Simulation summary

compound & system & functional & remark & result \\
\hline
hydroxylated m-HfO$_{2}$(-111) with 2.3 terminal and 2.3 bridging OH groups per nm² & band of the Hf-O stretch of OH bonded to Hf (mixed with the torsion of OH bonded to Hf; one mode per cell) at the reacting site after the step (O)2HfCl2* + H2O → (O)2HfCl(OH)* + HCl (earlier: HfCl4 binds at O-H and loses Cl as HCl, then the grafted group loses Cl as HCl to another O-H), 1.3 nm² surface cell & rev-vdW-DF2 & not checked against measurements; the product may have lower forms & absolute IR intensity A per cell (E-field perpendicular to the surface) 1.4 km/mol \\
α-cristobalite SiO$_{2}$(101) with a single-silanol density of 4.9 nm⁻² & band of the symmetric Si-H stretch of SiH2 bonded to I and O (one mode per cell) at the reacting site before the step O-SiH2I* + H2O → O-SiH2(OH)* + HI (earlier: SiH2I2 binds at O-H and loses I as HI), 1.6 nm² surface cell & rev-vdW-DF2 & not checked against measurements & absolute IR intensity A per cell (E-field perpendicular to the surface) 5.5 km/mol \\
β-Si3N4(0001) with 6.0 NH2 and 6.0 NH per nm² & band of the rock of CH2 bonded to C and N (mixed with the rock of CH3 bonded to C; the higher in wavenumber of 2 such; one mode per cell) at the reacting site after the step N-H* + Hf(NEtMe)4 → N-Hf(NEtMe)3* + HNEtMe, 1.5 nm² cell & DFT (PBEsol) & not checked against measurements; the product may have lower forms & absolute IR intensity A per cell (E-field perpendicular to the surface) 0.5 km/mol \\
amorphous Si$_{2}$N$_{2}$O with surface NH$_{2}$ (1.7 nm⁻²), OH (3.4 nm⁻²) and NH (3.4 nm⁻²) & band of the rock of NH2 bonded to Si (mixed with the motion of the slab's own bonds; the higher in wavenumber of 2 such; one mode per cell), 1.2 nm² surface cell & DFT (PBEsol) & not checked against measurements; one small patch, and a learned potential made the glass; rough, from few k-points & in-plane infrared intensity I$_{x}$ + I$_{y}$ per cell 22 km/mol \\